Simulation summary

formula, case, method, remark, result
surface reaction CH3C(O)NCH_ads → CH3C(O)NC_ads + H_ads on single-crystal Rh(111), -, optB88-vdW//rev-vdW-DF2, the same calculation in rev-vdW-DF2 missed its lab check; the saddle has no imaginary mode on a rigid slab, activation barrier relative to the adsorbed reactant 0.48 eV
reaction Cu(hfac)* → Cu* + hfac* on Al-terminated θ-CuAl2(001), hfac: hexafluoroacetylacetonate, rev-vdW-DF2, this method missed its lab check; the surface itself rearranges; an earlier saddle may be higher, activation barrier relative to the adsorbed reactant 0.31 eV
splitting of surface-bound BH into boron and hydrogen adatoms on the (211) face of iridium precovered with 14.6 fluorine atoms per square nanometer, 1.09 nm² cell, r2SCAN+rVV10//rev-vdW-DF2, "the same calculation in rev-vdW-DF2 missed its lab check on clean surfaces' barriers; the layer rearranges into a higher form than its reference, and a lower one may exist; the layer has a lower arrangement that the search missed; the layer rearranges into a lower form than its reference", activation barrier relative to the adsorbed reactant 1.34 eV
COH_ads → CO_ads + H_ads on silicon-terminated TaSi2(10-12), -, optB88-vdW//rev-vdW-DF2, the same calculation in rev-vdW-DF2 missed its lab check, activation barrier relative to the adsorbed reactant 0.48 eV
Al(N(CH3)2)Cl2* → Al(N(CH3)2)Cl* + Cl* on the Al/Rh-terminated RhAl(110) surface, -, optB88-vdW//rev-vdW-DF2, the same calculation in rev-vdW-DF2 missed its lab check, activation barrier relative to the adsorbed reactant 0.16 eV; transition-state energy relative to the gas-phase reactant -2.26 eV
"H atom transfer from adsorbed CH2CH to the Si-terminated (112) surface of tetragonal MoSi2, leaving CH2C*", -, RPBE//rev-vdW-DF2, the surface itself rearranges, activation barrier relative to the adsorbed reactant 1.30 eV
RuH* dissociation to Ru* and H* on the Ru(0001) surface, -, RPBE//rev-vdW-DF2, -, activation barrier relative to the adsorbed reactant 0.16 eV
Al(C2H5)2Cl* fragmentation step giving Al(C2H5)Cl* + C2H5* on a CoAl(110) slab with an Al/Co mixed termination, -, optB88-vdW//rev-vdW-DF2, the same calculation in rev-vdW-DF2 missed its lab check, activation barrier relative to the adsorbed reactant 0.06 eV; transition-state energy relative to the gas-phase reactant -1.70 eV
elementary step Ti(NH)Br4* → Ti(NH)Br3* + Br* at the N/Ti-terminated (100) surface of TiN, -, rev-vdW-DF2, this method missed its lab check, activation barrier relative to the adsorbed reactant 0.35 eV
reaction CH* → C* + H* on Si-terminated Mo3Si(110), -, r2SCAN+rVV10//rev-vdW-DF2, the same calculation in rev-vdW-DF2 missed its lab check, activation barrier relative to the adsorbed reactant 1.41 eV
Al(CH3)ClI_ads → Al(CH3)Cl_ads + I_ads on aluminum-terminated Al3Ti(110), -, RPBE//rev-vdW-DF2, -, activation barrier relative to the adsorbed reactant 0.03 eV; transition-state energy relative to the gas-phase reactant -0.96 eV
elementary step CNH* → CN* + H* at the Al/Sc-terminated (111) surface of Al3Sc, -, RPBE//rev-vdW-DF2, -, activation barrier relative to the adsorbed reactant 0.68 eV
CHCC_ads → CCC_ads + H_ads on aluminum-terminated Al3Ta(110), -, optB88-vdW//rev-vdW-DF2, the same calculation in rev-vdW-DF2 missed its lab check, activation barrier relative to the adsorbed reactant 1.70 eV
reaction AlH(N(CH3)2)2* → AlH(N(CH3)2)* + N(CH3)2* on Al-terminated γ-TiAl(110), -, r2SCAN+rVV10//rev-vdW-DF2, the same calculation in rev-vdW-DF2 missed its lab check; the slab's lower magnetic state isn't used, activation barrier relative to the adsorbed reactant 1.15 eV; transition-state energy relative to the gas-phase reactant -2.01 eV
CH3N(CH2)CCH2_ads → CH2CN(CH2)CH2_ads + H_ads on silicon-terminated NiSi2(111), -, optB88-vdW//rev-vdW-DF2, "the same calculation in rev-vdW-DF2 missed its lab check; the barrier may be too low, as DFT didn't follow the whole path", activation barrier relative to the adsorbed reactant 0.91 eV
elementary step AlCl2I* → AlClI* + Cl* at the Al/Ir-terminated (110) surface of IrAl, -, optB88-vdW//rev-vdW-DF2, the same calculation in rev-vdW-DF2 missed its lab check; the saddle has no imaginary mode on a rigid slab; the saddle is mainly another motion than the bond's breaking, activation barrier relative to the adsorbed reactant 0.45 eV; transition-state energy relative to the gas-phase reactant -2.20 eV